Simulation summary

| Formula | Symmetry | Case | Theory | Remark | Result |
|---|---|---|---|---|---|
| Σ3 (110) twist grain boundary in fcc Cu | - | - | RPBE | the same calculation in r2SCAN missed its lab check; a lower structure may exist | grain boundary energy per unit area 0.648 J/m2 |
| a-Si3N4 slab terminated by NH2 (4.3 nm⁻²) and NH (4.3 nm⁻²) | - | reaction N-H* + HfCl4 → N-HfCl3* + HCl at a full inhibitor layer of CF3COOH (bound by CF3COOH + NH2* → C2O2F3* + NH3; 3.4 per nm²), 1.16 nm² cell, gas at 10 Pa | transition-state theory on r²SCAN+rVV10 | not checked against measurements; from a constrained structure, not a true saddle; its edge-sharing tetrahedra may be unusually reactive; one patch of a glass that a learned potential made; the slab has a lower form; with estimated vibrations | activation energy for reaction out of the adsorbed state from the Arrhenius equation at 250 °C 1.36 eV; log₁₀ of the Arrhenius prefactor for the surface reaction starting from the adsorbed state, in s⁻¹, at 250 °C 13.1; log10 of the surface reaction rate constant relative to the adsorbed state, k in s⁻¹, T = 250 °C 0.0; log10(k_rev/s⁻¹) at 250 °C 11.5; log10 of the reactive sticking probability at 250 °C -8.3 |
| bare Mo(110) | - | reaction MoO2Cl2 → MoO2Cl2* (between the inhibitors) at a full inhibitor layer of 1-hexyne (bound by BuCCH → C6H9* + ½ H2; 5.9 per nm²), less one molecule per cell,, 1.54 nm² cell | rev-vdW-DF2//r²SCAN+rVV10 | not checked against measurements; the top may be a constrained point on the way into the layer | ΔE‡ relative to the separated reactants 0.09 eV; energy barrier with respect to the adsorbed state 0.59 eV |
| polar orthorhombic (Pca21) HfO2 with Sc on 6.25% of the cation sites and compensating vacancies on 1.56% of the O sites | - | stress-free, one quasi-random Hf30Sc2O63 cell, uniform polarization reversal with the polar and spacer layers swapping roles | DFT-r2SCAN | not checked against measurements; another path to the same state is lower | ferroelectric switching barrier 73.6 meV per formula unit |
| RuAl | Pm-3m | Nb on Ru's site | PBEsol + defect scattering theory | not checked against measurements; may not be converged with the cell's size | specific residual resistivity (dilute limit) 7.20 μΩ cm per at.% |
| oxygen vacancy occupied by two hydrogen atoms in low-density amorphous InGaZnO4 (4.75 g/cm³) | - | - | DFT-HSE06 | a learned potential made the glass; not checked against measurements | site-to-site standard deviation of the H incorporation energy into the vacancy from H2 gas, per H, q = 0 (empty) and q = 0 (filled), E_F at the CBM 0.22 eV; site-to-site standard deviation of the H incorporation energy into the vacancy from H2 gas, per H, q = +2 (empty) and q = 0 (filled), E_F at the CBM 0.37 eV |
| pyrrole adsorbed on Si0.5Ge0.5(100)-(2×1), with one H on each dimer atom | - | coverage 0.82 per nm², intact | rev-vdW-DF2//r²SCAN+rVV10 | not checked against measurements; one random arrangement of the alloy | adsorption energy (negative if bound) -0.31 eV |
| Al_Hf–V_O complex at the 180° (100) domain wall in orthorhombic Pca2_1 HfO2 | - | with the tetragonal pattern kept and the polar layers in register, charge +1, defect at (0, 0, 0) and (0.25, -0.25, -0.25) of the non-polar parent's cell, 3-fold O site, one defect per 51 Å² of wall | LDA on r²SCAN+rVV10 geometries | not checked against measurements; uncorrected for its images' field, which can attract the wall | absolute value of the defect energy difference between the two domains 0.298 eV |